Formula & Case & Functional & Remark & Quadrupole coupling C_Q of ⁷¹Ga [MHz] & Field-gradient asymmetry η \\
\hline
amorphous InGaZnO4 of low density (5.24 g/cm³) & Ga atom (bonded to 4 O; 3.57 Å from the defect) at an O vacancy holding one H (charge +1; as H on metal; the missing O was bonded to 1 Ga and 2 Zn; nearest metals Ga at 1.6 Å, Zn at 2.0 Å, Zn at 2.1 Å, Zn at 3.4 Å and Ga at 3.6 Å) & DFT-r2SCAN & such values missed their lab check; a learned potential made the glass; the sign means little, as η is near 1 & 22.0 & 1 \\